DFT results

monoclinic Ta2Mo2S5Se3 (space group Pm, No. 6), [100]–[010] shear strain: +4.5%
functional: PBE+D3(BJ)
mean distance to the nearest neighbour: 2.443 Å
shortest distance from Ta to its first shell of neighbours: 2.417 Å
longest distance from Ta to its first shell of neighbours: 2.595 Å